Within hybrid DFT (HSE06), Be on the Si site adjacent to P on the C site (Be_Si–P_C) in 4H-silicon carbide (4H polytype, charge 0, spin 1/2, on the hexagonal site of Si and the quasi-cubic site of C, about C1 symmetry, nucleus: C with 1 Be at 1.81 Å and 3 Si at 1.85 to 1.86 Å, 2.95 Å from the atom with the most spin) is found to have a ¹³C hyperfine tensor eigenvalue with the smallest absolute value of 5.21 MHz, a ¹³C hyperfine tensor eigenvalue with the second-largest absolute value of 5.74 MHz, a largest-magnitude principal component of the carbon-13 HFC tensor of 27.7 MHz and a core-polarization contribution to the ¹³C isotropic hyperfine coupling constant of -8.15 MHz.
Within hybrid DFT (HSE06), In on C's site in C (space group Fd-3m) (charge +1, spin 1, about C3v symmetry, nucleus: C with 3 C at 1.48 to 1.50 Å and 1 In at 1.93 Å, with the most spin, mean of 3 alike) is found to have a ¹³C hyperfine tensor eigenvalue with the smallest absolute value of 0.07 MHz, a ¹³C hyperfine tensor eigenvalue with the second-largest absolute value of 1.57 MHz, a largest-magnitude principal component of the carbon-13 HFC tensor of 64.0 MHz and a core-polarization contribution to the ¹³C isotropic hyperfine coupling constant of -25.7 MHz.